At the r²SCAN level, ZrPS(100) (space group P4/nmm) (3.6 Å film) shows a mean nearest-neighbor separation of 2.484 Å, a slab thickness d between the centres of the outermost atoms of 3.016 Å and a shortest nearest-neighbor distance of 2.329 Å.

According to HSE06, RhAsS(001) (space group P213) (8.6 Å film) has a mean nearest-neighbor separation of 2.291 Å, a slab thickness d between the centres of the outermost atoms of 7.042 Å and a shortest nearest-neighbor distance of 2.229 Å.

At the r²SCAN level, BaRuP(101) (space group P4/nmm) (11.2 Å film) shows a mean nearest-neighbor separation of 2.596 Å, a slab thickness d between the centres of the outermost atoms of 10.02 Å and a shortest nearest-neighbor distance of 2.285 Å.

At the r²SCAN level, the (110) surface of Au8Ag3Ga2 (space group Cmmm) (13.9 Å film) shows a mean nearest-neighbor separation of 2.643 Å, a slab thickness d between the centres of the outermost atoms of 12.15 Å and a shortest nearest-neighbor distance of 2.487 Å.